DFT results

hydrogenated amorphous SiCN with 39 atomic percent hydrogen (simulated as Si36N22C28H54), reaction Si-N + H2O → Si-OH + H-N of one molecule with one Si-N bond, one representative 1.77 Å bond, attacked Si coordinated by 1 N and 3 C, leaving N by 3 Si at 113° and 119° to that bond; rev-vdW-DF2 on r2SCAN+rVV10 geometries (remark: not checked against measurements; the glass is a bond-switching model); pre-reaction complex (PRC) formation energy from the free gas molecule and the empty glass host: -0.43 eV
CH3CH2CH on Si-terminated h-MoSi2(10-11); rev-vdW-DF2; shortest C–Si bond length between adsorbate and surface: 1.91 Å; internal C-H bond length of the adsorbate: 1.10 Å; r(C–C) within the adsorbate: 1.53 Å
InGaZnO4 (P2/m), F on O's site next to interstitial F, with its cations ordered, in its lowest form at each charge; HSEsol (remark: not checked against measurements); relaxation volume of the defect with charge +1, electron chemical potential at the VBM: 12.0 Å³; relaxation volume for q = +1, E_F at the CBM: 15.6 Å³
gaseous Ru(Me-amd)2(CO)2, name: dicarbonylbis(N,N'-dimethylacetamidinato)ruthenium; ωB97M-V//ωB97X-D3(BJ); ΔE_relax (cation, neutral geometry → cation geometry): -0.30 eV
polar orthorhombic Hf0.5Zr0.5O2 with Ce substituting for 6.25% of the cations, (001)-oriented film at +1% epitaxial strain, biaxial, one Hf15Zr15Ce2O64 special quasirandom structure, uniform switching through the t-phase; r2SCAN (remark: not checked against measurements; the tetragonal structure is no minimum here, so the path may pass by others); ferroelectric switching barrier: 53.4 meV per formula unit; energy of the polarization-reversed state with respect to the starting state, for a fixed dopant arrangement: 2.9 meV per formula unit; spontaneous polarisation along c, taken as half the switched charge: 45.4 μC/cm2
gaseous NbEtCl4; PBE0-D3(BJ); distance from the central Nb to the ligand C atom: 2.154 Å; shortest Nb–Cl bond distance between the central atom and a ligand: 2.261 Å; r_max(Nb–Cl), central atom to ligand: 2.314 Å; intrinsic atomic orbital charge on the central Nb: 1.31 e; Bader partial charge on the Nb centre: 2.32 e
monoclinic HfO2 (P21/c), Al on Hf's site next to interstitial H, charge +1, spin 1/2, about C1 symmetry, nucleus: O with 3 Hf at 2.05 to 2.15 Å, 2.61 Å from the atom with the most spin; PBEsol on HSE06 geometries (remark: a lower, rearranged state exists; the sign means little, as η is near 1); ¹⁷O C_Q: -1.38 MHz
bare Mo(110) slab, reaction MoOF4 → MoOF4* (between the inhibitors) at a full inhibitor layer of butanethiol (bound by BuSH → C4H9S* + ½ H2; 5.9 per nm²), less one molecule per cell,, at a gas pressure of 10 Pa, in a 1.54 nm² simulation cell; transition-state theory on rev-vdW-DF2//r2SCAN+rVV10 (remark: not checked against measurements; from a constrained structure, not a true saddle; the adsorbed precursor is ionized, so this holds only at about one per cell; the inhibitors move aside, over an unknown barrier; the top may be a constrained point on the way into the layer; with estimated vibrations); common logarithm of the forward reaction rate coefficient (per second, from the adsorbed state) at 400 °C: 9.6
bare W(110) against amorphous Si3N4 having 4.3 NH2 and 4.3 NH sites per nm², initial uptake of HfCl4 after the inhibitor isopropanol (100 Pa; a full layer wherever it stays), 10 Pa precursor partial pressure; transition-state theory on rev-vdW-DF2//r2SCAN+rVV10 (no better than guessing on published processes) (remark: this method missed its lab check on sticking probabilities; first steps on ideal surfaces, not a film's selectivity; one patch of a glass that a learned potential made; the slab has a lower form; this approach missed its lab check on selectivity; uptake on Si3N4 is rough; uptake on W(110) is rough); log10 of the uptake rate ratio of W(110) to Si3N4 at 150 °C: -14.6; log10 of the uptake rate ratio of W(110) to Si3N4 at 250 °C: -12.7
C in place of one Si atom in the top plane of the Co/Si-terminated CoSi(100) surface; BEEF-vdW on rescaled rev-vdW-DF2 geometries (remark: the same calculation in rev-vdW-DF2 missed its lab check on pure metals; the clean slab may be magnetic); C-on-Si formation energy E_form (chemical potentials: gas-phase CH4 − 2 H2 for C, elemental solid for Si): 3.65 eV
a-In–Ga–Zn–O with cation ratio In:Ga:Zn = 2:1:1, In atom (bonded to 5 O; 3.83 Å from the defect) at interstitial H (charge -1; as H on metal; nearest metals In at 1.7 Å, Zn at 2.3 Å, Ga at 3.0 Å, In at 3.4 Å and In at 3.4 Å); r2SCAN (remark: such values missed their lab check, which had only other elements; a learned potential made the glass; usually not the lowest form at this charge); ¹¹⁵In quadrupole coupling C_Q (eQV_zz/h): 142 MHz; asymmetry parameter of the nuclear quadrupole interaction: 0.26
gas-phase dissociative ionization e⁻ + SnMe3(SiMe3) → SnMe3⁺ + SiMe3 + 2 e⁻; ωB97M-V//ωB97X-D3(BJ) (remark: not checked against measurements); E_th (thermochemical, 0 K): 9.28 eV
gaseous MnBr(CO)2, name: bromodicarbonylmanganese; PBE0-D3(BJ)//ωB97X-D3(BJ) (remark: not checked against measurements); VIE: 7.63 eV; IE_ad: 7.17 eV; electron affinity (vertical): 1.39 eV
a-In–Ga–Zn–O with cation ratio In:Ga:Zn = 3:1:2, Zn atom (neighbours O at 1.92, 1.98, 2.01 and 2.03 Å; nearest metal Ga at 3.00 Å; 2.03 Å from the defect) at an O vacancy (charge +2; the missing O was bonded to 2 In and 1 Zn; nearest metals Zn at 2.0 Å, In at 2.3 Å, In at 2.6 Å, Ga at 3.2 Å and Zn at 3.3 Å); LAK ΔSCF on r2SCAN geometries (remark: not checked against measurements; a learned potential made the glass; without the cell's charged background, about 0.2 eV higher per unit of positive charge); Zn 2p XPS binding energy shift vs. the mean over Zn atoms in the defect-free film: 0.54 eV
Pd9Si2 (Pnma); r2SCAN+rVV10//rev-vdW-DF2 (remark: counts from a falsely ferromagnetic state of an element); enthalpy of formation at 298 K (harmonic approximation): -0.453 eV atom⁻¹
amorphous In-Ga-Zn oxide (In:Ga:Zn = 4:1:1), O atom (of a hydroxyl; neighbours Ga at 1.99 Å (which has 5 O), In at 2.23 Å (6 O); H at 0.992 Å; 0.99 Å from the defect) at interstitial H (charge -1; as a hydroxyl; nearest metals Ga at 2.5 Å, In at 2.6 Å, In at 2.7 Å, Ga at 2.8 Å and In at 3.1 Å); LAK on r2SCAN geometries (remark: such values missed their lab check; a learned potential made the glass; metals trap two of the electrons, and in HSE06 such forms are almost never as stable as charge +1; includes a lasting rearrangement of the glass); NQCC C_Q for ¹⁷O: -5.21 MHz; asymmetry parameter of the nuclear quadrupole interaction: 0.53